- ordered NbSe<sub>1.5</sub>S<sub>0.5</sub>, ultrathin sheet: GFN1-xTB (tight binding) (remark: doubtful: the cell and its end members may not have kept one structure) mixing energy relative to isostructural NbS<sub>2</sub> and NbSe<sub>2</sub> sheets -10.50 meV/atom